First-principles data

Formula  Symmetry  System  Method  Strain energy [meV per atom]  Axial stress under uniaxial loading (tensile positive) [GPa]
C4H7I2NS2  Cc  +1.6% uniaxial strain along [010]  PET-MAD-S 1.6 (machine-learned potential)  0.096  0.104